DFT results

AlCd2Cu5 (space group I4/mmm) | PBEsol | mean atomic volume: 13.7 Å3/atom